At the r2SCAN meta-GGA level, AgIn4LiPb2Sr2 (space group #38) (remark: doubtful: the result may have an error that comes from the set-up or the analysis) shows a mean distance from the Pb site to its first shell of neighbours of 2.974 Å.
According to DFT (PBEsol), Sr2Pb2Mg2P2BiSb (space group Cm) has a mean distance from the Pb site to its first shell of neighbours of 2.761 Å.
According to DFT (PBEsol), Ca2LaPt2PdPb3 (space group Amm2) (remark: doubtful: the result may have an error that comes from the set-up or the analysis) has a mean distance from the Pb site to its first shell of neighbours of 3.077 Å.
At the DFT (PBEsol) level, CoPb2 (space group #12) shows a mean distance from the Pb site to its first shell of neighbours of 3.010 Å.
At the DFT (PBEsol) level, C4Pb5Si (space group #8) shows a mean distance from the Pb site to its first shell of neighbours of 2.788 Å.
According to r2SCAN meta-GGA, La3Pb3Ru2 (space group #12) has a mean distance from the Pb site to its first shell of neighbours of 3.347 Å.
At the DFT (PBEsol) level, Pb3S2Sn3Te4 (space group #6) shows a mean distance from the Pb site to its first shell of neighbours of 3.040 Å.
At the r2SCAN meta-GGA level, Y4Pb5Ge (space group C2/m) shows a mean distance from the Pb site to its first shell of neighbours of 3.249 Å.
According to rVV10, Pb3O4 (space group P21/c) has a mean distance from the Pb site to its first shell of neighbours of 2.242 Å.